DFT results

- MoS2, sheet, +1.2% biaxial strain in its plane: PBEsol calculated VBM–CBM gap 1.58 eV
- NbP (space group I41md), at 7.5 GPa: MACE-MPA-0 (machine-learned potential) atomic volume 15.1 Å^3/atom
- TiNbAlC (space group P-3m1), +0.75% biaxial strain in the (0001) plane: PET-MAD-S 1.6 (machine-learned potential) E_strained − E_unstrained 1.471 meV/atom, mean biaxial stress (tension positive) 2.189 GPa
- Au5Ag (space group P2/m), +2.4% biaxial strain in the (001) plane: r²SCAN calculated VBM–CBM gap 0.00 eV